Computed values

Q: What does Stillinger-Weber (force field) give for Zn₃CdTe₂S₂ (Amm2)?
A: The mean atomic volume is 25 Å³/atom.

Task: estimate the r²SCAN result for In₄SbN₃ (P4̄3m).
Answer: mean atomic volume 20 Å³/atom

Q: What does r²SCAN give for Ga7P3As2Sb2 (R3m)?
A: The mean atomic volume is 23 Å³/atom.

Q: What does r²SCAN+D3(BJ) give for Pd5SnSe2 (I4/mmm)?
A: The mean atomic volume is 18 Å³/atom.